Calculated properties

crystal; space group; case; method; Burgers vector magnitude of the slip [Å]
gallium arsenide GaAs; No. 186; slip by 1/3[11̄00] on the (0001) plane, glide set; DFT (r2SCAN); 2.306
zinc oxide ZnO; No. 186; slip by 1/3[11̄00] on the (0001) plane, glide set, n = 2×10²⁰ cm⁻³; DFT (r2SCAN); 1.868
Ru; No. 194; slip by 1/3[1̄1̄23] on the (112̄2) plane; DFT (r2SCAN); 5.048
BP; No. 216; slip by 1/6[112̄] on the (111) plane, glide set; DFT (r2SCAN); 1.852
HfSi2; Cmcm; slip by [001] on (010), between atomic planes 1.55 Å apart, axes c < a < b; DFT (r2SCAN); 3.641
InP; P63mc; slip by 1/3[-12-10] on (10-10), between atomic planes 1.20 Å apart, between its closer planes; DFT (r2SCAN); 4.169
cadmium sulfide CdS; No. 186; slip by 1/3[11̄00] on the (0001) plane, glide set, 3% compressive strain normal to the slip plane, including the work done against the constant normal stress; DFT (r2SCAN); 2.404
molybdenum silicide MoSi₂; No. 139; slip along [100] on the (011) plane, 0.97 Å between the planes across the cut, both in-plane directions elongated by 2%; DFT (r2SCAN); 3.266